First-principles data

compound & system & theory & remark & result \\
\hline
VPd$_2$ on a BP(001) substrate & - & r2SCAN meta-GGA & - & interface energy E$_{int}$ 1.27 J/m² \\
P63/mmc BN(0001) on P63/mmc WSe2(0001) & - & r²SCAN+rVV10 & - & W$_{sep}$ 0.35 J/m²; shortest nearest-neighbour distance across the interface 3.47 Å; interfacial dipole -0.21 eV \\
Ru(0001)/β-gallia-type Ga$_2$O$_3$(100) interface & - & r²SCAN+rVV10 with HSE06 band edges & - & electron barrier height 0.61 eV \\
Ge$_2$Sb$_2$Te$_5$(0001) with a MoP(0001) overlayer & - & r²SCAN+rVV10 with HSE06 band edges & this method failed a lab check: a barrier's change between two metals on one substrate & electron barrier height 0.08 eV; hole barrier height 0.26 eV \\
PbTi0.25Sn0.75O3/Sr0.5Pb0.5Hf0.25Ti0.75O3 heterojunction, coherently strained to (001)-oriented PbTi0.25Sn0.75O3 & - & a dielectric-dependent hybrid + spin-orbit coupling & this method failed a lab check: barrier for electrons & band offset CBM(second layer) − CBM(first layer) -0.500 eV \\
Te(10$\bar{1}$0) on ThSe$_2$(101) & - & r²SCAN+rVV10 with HSE06 band edges & - & band offset VBM(film) − VBM(substrate) 1.17 eV; band offset CBM(film) − CBM(substrate) 0.53 eV \\
InAs(110) on cubic ZnS(110) & - & r²SCAN+rVV10 with HSE06 band edges & - & band offset VBM(film) − VBM(substrate) 1.41 eV; band offset CBM(film) − CBM(substrate) -1.70 eV \\
β-Al0.5Ga1.5O3/β-Al1.5Ga0.5O3 on β-Al1.5Ga0.5O3(001) & - & a dielectric-dependent hybrid + spin-orbit coupling & - & band offset CBM(second layer) − CBM(first layer) 1.048 eV; calculated energy gap of the first layer 5.741 eV; calculated energy gap of the second layer 7.041 eV \\
rhombohedral BaSnF6 (10-10) on a cubic BeSe (100) substrate & - & r²SCAN+rVV10 with HSE06 band edges & - & band offset VBM(film) − VBM(substrate) -5.83 eV; band offset CBM(film) − CBM(substrate) -1.41 eV \\
Ag(111)/IrF$_3$(0001) & - & r²SCAN+rVV10 & this method failed a lab check: work of separation & W$_{sep}$ 1.56 J/m² \\
a-In$_{0.6}$Y$_{0.4}$O$_{1.5}$/GaN & - & r²SCAN with hybrid band edges & a learned potential made the glass & hole injection barrier 1.556 eV \\
Cu(100)/ferroelectric orthorhombic ZrO$_2$(100) & - & r²SCAN+rVV10 & - & shortest nearest-neighbour distance across the interface 2.01 Å; interfacial dipole 0.17 eV \\
SiO$_2$(001) [P4$_1$2$_1$2]/TaON(100) & - & r²SCAN+rVV10 & - & W$_{sep}$ 2.93 J/m²; shortest nearest-neighbour distance across the interface 1.65 Å; interfacial dipole 1.10 eV \\
Nb(110)/InSbS$_3$(001) & - & r²SCAN+rVV10 & - & shortest nearest-neighbour distance across the interface 2.40 Å; interfacial dipole 0.10 eV \\
Ti3Pt on c-BN(001) & - & r²SCAN with HSE06 band edges & this method failed its lab check & electron barrier height 3.39 eV; hole barrier height 2.40 eV \\
Sb$_2$Se$_3$(100) with a HfW$_2$(100) overlayer & - & r²SCAN+rVV10 with HSE06 band edges & this method failed a lab check: a barrier's change between two metals on one substrate & electron barrier height 0.63 eV; hole barrier height 0.71 eV \\
Pt$_3$Sn(111)/CaSnO$_3$(001) interface & - & r²SCAN+rVV10 & this method failed a lab check: a work of adhesion's change between two substrates & W$_{sep}$ 1.37 J/m²; work of adhesion (lesser of the work of separation and twice the metal surface energy) 1.37 J/m²; contact angle 102 degrees \\
a-B$_{0.8}$Ga$_{0.2}$O$_{1.5}$/GaN & - & r²SCAN with hybrid band edges & a learned potential made the glass & hole injection barrier 1.792 eV \\
I41/amd YSi2(101) on I4/mmm Tb2O2Te(102) & - & r²SCAN+rVV10 & this method failed a lab check: work of separation & W$_{sep}$ 1.20 J/m² \\
Hf$_2$Si on a Si(100) substrate, with Ge segregation & - & r2SCAN meta-GGA & - & interface energy E$_{int}$ 1.16 J/m² \\
Ge/Si0.125Ge0.875 on Si0.25Ge0.75(001) & - & HSE06 + spin-orbit coupling & - & band offset CBM(second layer) − CBM(first layer) 0.025 eV; band offset VBM(first layer) − VBM(second layer) 0.128 eV; calculated energy gap of the first layer 0.704 eV; calculated energy gap of the second layer 0.856 eV \\
Ba$_2$ZrS$_4$(001) with a Rh(111) overlayer & - & r²SCAN+rVV10 with HSE06 band edges & this method failed a lab check: a barrier's change between two metals on one substrate & electron barrier height -0.86 eV; hole barrier height 2.22 eV \\
La$_2$SiO$_5$(100) with a ScNi$_2$(110) overlayer & - & r²SCAN+rVV10 with HSE06 band edges & this method failed a lab check: a barrier's change between two metals on one substrate & electron barrier height 2.03 eV; hole barrier height 4.21 eV \\
Sb$_2$TeSe$_2$ in bilayer form & - & r²SCAN+rVV10 & this method failed a lab check: work of separation & work of separation W$_{sep}$ 0.315 J/m² \\
W(110) on TaN(10−11) (ε-TaN structure) & - & r²SCAN+rVV10 & - & W$_{sep}$ 4.20 J/m²; work of adhesion (lesser of the work of separation and twice the metal surface energy) 4.20 J/m²; contact angle 86 degrees; metal–substrate distance 1.48 Å \\
NbGa$_3$ on a β-Ga$_2$O$_3$($\bar{2}$01) substrate & - & r2SCAN meta-GGA & - & interface energy E$_{int}$ 1.43 J/m² \\
antimony replacing silicon at the interface between PdSi(001) and Si(111) & 1.3×10¹⁴ cm⁻² & HSE06 hybrid DFT & an idealized interface; the same calculation in r2SCAN failed its lab check & n-type Schottky barrier height 0.63 eV; Schottky barrier height for holes 0.52 eV \\
Ga$_{0.375}$Al$_{0.625}$P/GaP heterojunction, coherently strained to (110)-oriented GaP & - & HSE06 + spin-orbit coupling & - & band offset CBM(second layer) − CBM(first layer) 0.380 eV; band offset VBM(first layer) − VBM(second layer) -0.360 eV; calculated energy gap of the first layer 2.199 eV; calculated energy gap of the second layer 2.218 eV \\
CaP(10$\bar{1}$0)/HfSiO$_4$(101) & - & r²SCAN+rVV10 & - & W$_{sep}$ 1.86 J/m²; shortest nearest-neighbour distance across the interface 2.22 Å; interfacial dipole 0.39 eV \\
tetragonal PbTiO$_3$(100) with a VN(100) overlayer & - & r²SCAN+rVV10 with HSE06 band edges & this method failed a lab check: a barrier's change between two metals on one substrate & electron barrier height 0.38 eV; hole barrier height 2.48 eV \\
Sc$_3$Si$_5$ on a ZnSe(110) substrate & - & r2SCAN meta-GGA & - & interface energy E$_{int}$ 0.00 J/m² \\
R3m BaTiO3(11-20) on F-43m BAs(110) & - & r²SCAN+rVV10 & - & W$_{sep}$ 1.51 J/m²; shortest nearest-neighbour distance across the interface 1.42 Å; interfacial dipole -1.84 eV \\